DFT results

At the DFT-PBE level, cubic GaP shows a hole effective mass (harmonic mean over directions) of 0.215 mₑ. Measurements on it find a hole mass of 0.6 m_e (weighted average).